First-principles data

According to RPBE//r2SCAN+rVV10, the reaction N-TiCl3* + NH3 → N-TiCl2(NH2)* + HCl (co-reactant's ligand exchange; following N-H* + TiCl4 → N-TiCl3* + HCl; the grafted Ti is bonded to one N and two NH of the surface) on TiN(111), with a full layer of NH in the places of the next N (0.93 nm² cell) (remark: r2SCAN+rVV10 missed its lab check on barriers; a lower path may exist) has an activation barrier (from the adsorbed state) of 1.42 eV, a transition-state energy (relative to the separated reactants) of 1.16 eV, a reverse barrier (from the adsorbed products) of 0.15 eV and an overall barrier (largest rise from any state to a later one, desorption included) of 1.42 eV.
At the RPBE//r2SCAN+rVV10 level, the reaction Ga(CH3)3(g) → Ga(CH3)2* + CH3* (dissociative adsorption; Ga(CH3)2 goes to the N atom and CH3 to the Ga atom) at two bonded surface atoms (bare Ga and bare N) on bare GaN(101̄0) slab with one In replacing the nearest like top-layer atom that is not bonded to the active site (surface supercell of 1.32 nm²) (remark: r2SCAN+rVV10 missed its lab check on barriers) shows an activation barrier (from the adsorbed state) of 0.01 eV, a transition-state energy (relative to the separated reactants) of -0.21 eV and a reverse barrier of 0.90 eV.
At the r2SCAN+rVV10 level, the reaction H* + H* → H2(g) (recombinative desorption) at the two atoms of one dimer (Si-H and Si-H) on otherwise clean Si(001)-2×1, calculated in a cell of four dimers (1.18 nm² cell) (remark: this method missed its lab check on barriers) shows an activation barrier of 2.47 eV and a reverse barrier (from the adsorbed products) of 0.44 eV.
At the rev-vdW-DF2//r2SCAN+rVV10 level, the reaction O-AlMe2* + O → O-AlMe(CH2)* + OH (hydrogen abstraction by a radical; following O-H* + AlMe3 → O-AlMe2* + CH4; the grafted Al is bonded to one O and one OH of the surface) on silanol-terminated SiO₂(101) in the α-cristobalite structure, αOH = 4.9 OH/nm² (single silanols only) (surface supercell of 1.63 nm²) (remark: not checked against measurements) shows an activation barrier (from the adsorbed state) of 0.04 eV and a transition-state energy (relative to the separated reactants) of -0.67 eV.
At the HSE06-D3(BJ)//r2SCAN+rVV10 level, the reaction SiH3CH3(g) → SiH2CH3* + H* (dissociative adsorption) at two bonded surface atoms (bare Ge and bare Ge) on otherwise H-covered Si(110) (1.25 nm² cell) (remark: r2SCAN+rVV10 missed its lab check on barriers) shows an activation barrier (from the adsorbed state) of 0.74 eV, a transition-state energy (relative to the separated reactants) of 0.18 eV, a reverse barrier of 2.10 eV and an overall barrier (largest rise from any state to a later one) of 0.74 eV.
At the rev-vdW-DF2//r2SCAN+rVV10 level, the reaction Ru(dmbd)(CO)3 → Ru(dmbd)(CO)2* + CO (Ru(dmbd)(CO)3 = tricarbonyl(2,3-dimethylbutadiene)ruthenium) on OH- and NH-terminated β-Si₃N₄(0001) (6.0 OH/nm², 6.0 NH/nm²) (supercell area of 1.50 nm²) (remark: r2SCAN+rVV10 missed its lab check on barriers; the slab has a lower form) shows an activation barrier (from the adsorbed state) of 1.56 eV and a transition-state energy (relative to the separated reactants) of 1.02 eV.
At the r2SCAN+rVV10 level, the reaction Mo(cht)(CO)3 → Mo(cht)(CO)2* + CO (Mo(cht)(CO)3 = tricarbonyl(cycloheptatriene)molybdenum) on a-TiO₂ (4.1 OH/nm²) (supercell area of 1.46 nm²) (remark: this method missed its lab check on barriers; one patch of a glass that a learned potential made) shows an activation barrier (from the adsorbed state) of 1.60 eV and a transition-state energy (relative to the separated reactants) of 0.50 eV.
At the optB88-vdW//r2SCAN+rVV10 level, the reaction C6H11O* + H2O → C6H12O + OH* at a full inhibitor layer of 3-hexyne (bound by hexyne + H* → C6H11*; 3.0 per nm²) on hydroxylated monoclinic ZrO2(-111), with 4.5 bridging OH per nm² (1.33 nm² cell) (remark: r2SCAN+rVV10 missed its lab check on layers' densities and losses; the top comes before the co-reactant splits) shows an activation barrier (from the adsorbed state) of 1.50 eV and a transition-state energy (relative to the separated reactants) of 0.32 eV.
According to r2SCAN+rVV10, the reaction MoCl5 → MoCl5* (between the inhibitors) at a full inhibitor layer of ethanol (bound by EtOH → C2H5O* + ½ H2; 6.7 per nm²) on bare W(110) (1.48 nm² cell) (remark: not checked against measurements; the adsorbed precursor is ionized, so this holds only at about one per cell; the inhibitors move aside, over an unknown barrier; the top may be a constrained point on the way into the layer) has an activation barrier (from the adsorbed state) of 1.75 eV.
According to r2SCAN+rVV10, the reaction Si-O + NH3 → Si-NH2 + H-O of one molecule with one Si-O bond in amorphous SiOCN with 11% H (modelled as Si40O40N18C10H14) (at one 1.68 Å bond picked for a low transition state, with the attacked Si bonded to 2 O, 1 N and 1 C, and the leaving O to 2 Si at an angle of 153° to the bond) (remark: barely checked against measurements; the glass is a bond-switching model; other bonds change too; probably about 0.2 eV too low, to judge by coupled cluster on molecules; the highest of 2 saddles; includes the molecule's move from another atom, where it may react more easily) has an activation barrier (from the molecule's lowest state beside the bond) of 0.88 eV.
At the r2SCAN+rVV10 level, the ligand transfer F* + AlCl(CH3)2 → Cl* + AlF(CH3)2, which hands Cl to a top Hf atom (originally bonded to 5 F and 3 O; already with 1 Cl in place of as many F) on HfO₂(1̄11) (monoclinic, fluorinated surface, 18.3 F/nm²) (cell area 1.31 nm²) (remark: this method missed its lab check on barriers; a lower path may exist; the starting surface has a lower form; the surface is metastable, as it has a lower form) shows an activation barrier (from the adsorbed state) of 0.81 eV, a transition-state energy (relative to the separated reactants) of -0.64 eV and a reverse barrier (from the adsorbed products) of 0.23 eV.
According to rev-vdW-DF2//r2SCAN+rVV10, the reaction SiH2Cl2(g) → SiH2Cl* + Cl* (dissociative adsorption) at the two atoms of one dimer (bare Si and bare Si) on H-terminated Si₀.₇₅Ge₀.₂₅(001)-(2×1) apart from the reaction site, pseudomorphically strained to Si (−1.0%) (surface supercell of 2.36 nm²) (remark: r2SCAN+rVV10 missed its lab check on barriers; one random arrangement of the alloy) has an activation barrier (from the adsorbed state) of 0.09 eV, a transition-state energy (relative to the separated reactants) of -0.28 eV, a reverse barrier of 1.91 eV and an overall barrier (largest rise from any state to a later one) of 0.09 eV.